{"formula": "MnIn2S2Se2", "sg": "P1", "xc": "r2SCAN", "energy of formation [eV/atom]": -0.83}